We ran PET-OMAD-S (machine-learned potential) on GaInSSe (space group R3m, No. 160) (remark: doubtful: it includes the strain energy of another functional's geometry) and found that its enthalpy of formation is -0.5 eV atom⁻¹.
When SrPtIn2 (space group Cmcm) is calculated with WC (remark: doubtful: it includes the strain energy of another functional's geometry), the enthalpy of formation is -0.7 eV atom⁻¹.
We ran PBE+D3(BJ) on RbAgIn2Br8 (space group P-1) (remark: doubtful: it includes the strain energy of another functional's geometry) and found that its enthalpy of formation is -1.1 eV atom⁻¹.
We ran r2SCAN meta-GGA on SnHf3O8 (space group P2) and found that its enthalpy of formation is -3.4 eV atom⁻¹.
We ran r2SCAN meta-GGA on Y2Mn2AlSb (space group Amm2) (remark: doubtful: it includes the strain energy of another functional's geometry) and found that its enthalpy of formation is -0.5 eV atom⁻¹.
We ran r2SCAN meta-GGA on ScAl3O6 (space group R3) (remark: doubtful: it includes the strain energy of another functional's geometry) and found that its enthalpy of formation is -3.4 eV atom⁻¹.
We ran DFT-LDA on the tantalum carbide Ta₂C (space group Fd-3m, No. 227) (remark: doubtful: it includes the strain energy of another functional's geometry) and found that its enthalpy of formation is -0.5 eV atom⁻¹. Experimentally, Ta2C (P-3m1) has a formation enthalpy of -47.2 kcal/mol (298 K).
We ran PET-MAD-S 1.6 (machine-learned potential) on SbP2 (space group P21/m) (remark: doubtful: it includes the strain energy of another functional's geometry) and found that its enthalpy of formation is 0.3 eV atom⁻¹.
We ran MACE-MPA-0 (machine-learned potential) on α-MoGe₂ and found that its enthalpy of formation is -0.1 eV atom⁻¹.
We ran GGA-PBEsol on Mg3Cd3Zn6Se11S (space group P31m) and found that its enthalpy of formation is -0.8 eV atom⁻¹.
We ran PBEsol+D3(BJ) on a 2D slab of BiSbOS₂ (remark: doubtful: it includes the strain energy of another functional's geometry) and found that its enthalpy of formation is -0.5 eV atom⁻¹.
When In₂GeSiO₇ (space group Cm, No. 8) is calculated with TPSS (remark: doubtful: it includes the strain energy of another functional's geometry), the enthalpy of formation is -2.0 eV atom⁻¹.